DFT results

| formula | case | method | remark | d<sub>min</sub>(Ga–X), X = any neighbouring atom [Å] |
|---|---|---|---|---|
| single Ga interstitial in amorphous SiO<sub>2</sub> containing one OH group for every six Si atoms | defect charge +1, energetically preferred site of each cell, arithmetic mean over cells | r2SCAN | this method missed its lab check; the glass is a bond-switching model | 2.06 |